Crystal  System  Method  Remark  E(+1/0) − EV, with EV of amorphous InGaZn4O7 [eV]
Sc on Hf's site near the interface of amorphous HfO2 on amorphous InGaZn4O7  0.7 Å into the amorphous HfO2 from interface 1, at a site bonded to 5 O  r2SCAN  one site in one model; a metastable level in HSE06; involves a charge at which the stack's own anions bond to each other; the same calculation in HSE06 missed its lab check  0.49
interstitial O near the interface of amorphous Al2O3 on amorphous InGaZn4O7  4.4 Å into the amorphous Al2O3 from interface 1, bonded to 3 Al at charge +2, bonded to 4 Al at charge -2  HISS  one site in one model; the defect moves or rebonds away from this site; its depth differs with its charge; the same calculation in HSE06 missed its lab check  1.27